Simulation summary

Crystal & Symmetry & System & Theory & Remark & Result \\
\hline
amorphous In-Ga-Zn oxide (In:Ga:Zn = 1:2:1) & - & O atom (bonded to 2 Ga and 1 Zn at 1.85 to 1.96 Å), defect-free, quenched sample 8 & r2SCAN with semicore states & such values missed their lab check; a learned potential made the glass & NQCC C_Q for ¹⁷O 5.55 MHz \\
an extra Ar atom in amorphous WSi2 & - & in one cell, at the highest saddle of the easiest endless path, with nearby atoms Si 2.39, W 2.39, Si 2.80 Å away, without zero-point energy & PBEsol on rescaled r2SCAN geometries & not checked against measurements; a cell of the glass isn't fully settled; the settled glass's own saddles weren't calculated, which makes the barrier unsure; the chain of hops may not join up in DFT; for H in metallic glasses such barriers are mostly above the measured ones; a learned potential made the glass & E_P per atom, from Ar gas 9.70 eV \\
the reaction SiH2I2* → SiH2I* + I* on Si-terminated C54-TiSi2(111) precovered with 3.9 (Cp) per nm² & - & 1.82 nm² cell & rev-vdW-DF2 & this method missed its lab check on clean surfaces' barriers; an adsorbed state may be short-lived; it may split as it lands; the layer has a lower arrangement that the search missed; the barrier may be far too high, as the top wasn't joined to the reactant; no saddle, as the path falls straight to the products & E_a along the proposed path (from the adsorbed reactant) 0.79 eV \\
Ge(100)-(2×1), with one OH and one H on each dimer, and every OH on the same side of the row & - & C atom (in C11H24HfN3; bonded to H, 2 C and Hf; one of 5 alike) of reacted HfCp(NMe2)3 (turned into C11H24HfN3 (with H from the slab, on O)), coverage 0.78 per nm² & r2SCAN ΔSCF on r2SCAN+rVV10 geometries & not checked against measurements; other products may be lower & C 1s core-level shift with respect to C bound to H, 2 C and Hf in gas-phase CpHf(NMe2)3 -0.72 eV; initial-state part of the C 1s shift (relative to C bonded to H, 2 C and Hf in gaseous HfCp(NMe2)3) 0.41 eV; final-state shift ΔE_f of the C 1s level relative to C bonded to H, 2 C and Hf in gaseous (C5H5)Hf(NMe2)3 -1.13 eV \\
β-Si3N4 & - & silicon–magnesium complex (Si_{N}–Mg_{Si}), charge -2, spin 1/2, on the N site with 3 Si at a mean 1.74 Å, about Cs symmetry, nucleus: Mg with 4 N at 1.89 to 2.29 Å and 1 Si at 2.46 Å, part of the defect, 2.46 Å from the atom with the most spin & r2SCAN on HSE06 geometries & the isotropic part lacks core polarization & ²⁵Mg Fermi contact term a_iso -8.44 MHz; b(²⁵Mg) = (A∥ − a)/2 -2.62 MHz \\
Pd2Al3 & P-3m1, No. 164 & isolated [0001] nanowire with a diameter of 0.63 nm, made, 10 atoms per repeat, as Al6Pd4 & PBEsol on rescaled r2SCAN geometries & not checked against measurements & energy ΔE above the bulk crystalline phase (T = 0 K) 1.103 eV atom⁻¹; surface excess energy based on nominal area at 0 K 1.75 J/m² \\
bare AlN(10-10) & - & etch step CF4(g) → CF2 (on 1 N) + 2 F (each on 1 Al), with the surface's Al-N formed, and Al-N parted (CF4 breaking its C-F bond), 0.93 nm² cell & r2SCAN+rVV10 & not checked against measurements; a lower path may exist; crowded by its periodic images & E_act (adsorbed reactants → TS) 1.05 eV; transition state energy E_TS referenced to the free reactants 0.67 eV; ΔE‡_rev 6.21 eV; E_a,overall (largest value of later-state energy minus earlier-state energy) 1.05 eV \\
gaseous WCl5(NCMe) & - & name: (acetonitrile)pentachlorotungsten & r2SCAN-D4//ωB97X-D3(BJ) & not checked against measurements; the ion may have a lower form & EA (adiabatic) 2.87 eV \\